Simulation summary

The (010) surface plane of orthorhombic Ba2CaF6 (Immm) (t_film = 11.9 Å) was studied in optB88-vdW, where its ionisation energy equals 6.70 eV. Within hybrid DFT (HSE06), the (100) surface plane of monoclinic SrSnS2 (P21/m) (t_film = 8.4 Å) is found to have an ionisation energy of 4.80 eV. The (100) surface of BaSrSi (Pnma) (4.2 Å film) was studied in HISS+SOC, where its ionisation energy equals 2.32 eV. The (101) surface of K2SCl4Br2 (I4/m) (5.7 Å film) was studied in PBEsol+D3(BJ), where its ionisation energy equals 6.48 eV. Within N12-SX, the (100) surface of InGa2Al3P6 (C2) (17.6 Å film) is found to have an ionisation energy of 5.96 eV. Within DFT (PBEsol), the (110) surface plane of orthorhombic In2TeS (Pmn21) (t_film = 12.5 Å) is found to have an ionisation energy of 5.10 eV. The (100) surface of Na2TlPO4 (I-42m) (5.6 Å film) was studied in DFT (r2SCAN), where its ionisation energy equals 5.64 eV. The (010) surface plane of orthorhombic LiCaBi (Pnma) (t_film = 11.7 Å) was studied in mBEEF, where its ionisation energy equals 3.48 eV. Within DFT (r2SCAN), a sheet of LiAlP2S6 (C2/c) (1 layer) is found to have an ionisation energy of 6.78 eV. Within DFT (r2SCAN), a 2D form of SnSe (tin selenide) is found to have an ionisation energy of 4.48 eV. Within mTASK, a 2D form of trigonal Ca2In2S5 (P-3m1) (1-layer-thick film) is found to have an ionisation energy of 6.08 eV. The (100) surface plane of orthorhombic Cu2SiSe3 (Cmc21) (t_film = 17.2 Å) was studied in DFT (r2SCAN), where its ionisation energy equals 4.91 eV.